With r²SCAN0, we obtain for CH7Ga3O (P-1) (-3.6% biaxial strain parallel to (010), zero out-of-plane strain) a calculated smallest direct gap of 4.590 eV.

Calculations on Pb2Zn2S3Se (R3m) with HSE06 yield a calculated smallest direct gap of 1.398 eV.

With HSE06, we obtain for magnesium hafnium zirconium nitride (Mg2HfZrN4) (P2/m) (under biaxial strain of +1% in the (001) plane) a calculated smallest direct gap of 2.111 eV, a hole mass (harmonic mean over directions) of 0.472 m_e, an energy relative to the unstrained cell of 3.288 meV/atom and a mean in-plane stress, positive in tension of 4.583 GPa.

With HSE06, we obtain for calcium scandium oxide (Pnma) (pressure: 10 GPa) a calculated smallest direct gap of 5.198 eV.

Calculations on ZnPbSn2O6 (R3) with r2SCAN yield a calculated smallest direct gap of 2.381 eV.

Calculations on Ba2Sr2Se3Te (I4/mmm) with HSE06 yield a calculated smallest direct gap of 2.669 eV and a hole mass (harmonic mean over directions) of 0.435 m_e.

With GW (G0W0@r²SCAN), we obtain for BaSrScSbO6 (R3) a calculated smallest direct gap of 6.169 eV.

Calculations on HfSn4S8Se2 (C2/m) with rev-vdW-DF2 yield a calculated smallest direct gap of 0.859 eV.

With LDA, we obtain for N-niobia (C2/m) a calculated smallest direct gap of 2.133 eV. Measurements on Nb2O5 (orthorhombic, Pbam) find a band gap of 3.5 eV.

Calculations on V2CoIrSi2 (P-4m2) with B1WC yield a calculated smallest direct gap of 1.329 eV.

Calculations on Bi5SbS4Te5 (P3m1) (-1% biaxial strain in the (0001) plane) with r²SCAN+D3(BJ) yield a calculated smallest direct gap of 0.350 eV.

Calculations on barium molybdenum oxide (Ba3MoO6) (C2/m) (shear strain of +6.75% between the [100] and [010] directions) with SCAN0 yield a calculated smallest direct gap of 4.708 eV.